Crystal; Symmetry; Theory; Volume [Å³/atom]
Li2CdSiS4; Pmn21; r²SCAN+rVV10; 20